First-principles data

BEEF-vdW predicts that spinel CdCr2O4 has a formation energy of -1.79 eV per atom.

Experimentally, TiNi3 (P63/mmc) has a formation enthalpy of -139.3 kJ/mol (hexagonal, 298 K). PBE+D3 predicts that η-TiNi3 [P63/mmc, #194] has a formation energy of -0.52 eV per atom.

revPBE predicts that C15 RbBi2 has a formation energy of -0.27 eV per atom.

When LaAl2 (Fd-3m) is measured, the formation enthalpy is -150.7 kJ/mol. r2SCANh predicts that cubic Laves phase LaAl2 has a formation energy of -0.57 eV per atom.